Computed values

## Al4SbAs3 (P-43m)
PET-OMat-S (machine-learned potential) results
VRH shear modulus G: 35.66 GPa
Young's modulus (Voigt–Reuss–Hill average): 89.71 GPa
highest zone-center phonon frequency of the computed cell: 372.5 1/cm
E_mix (ref. AlAs and AlSb, both F-43m): 25.15 meV atom⁻¹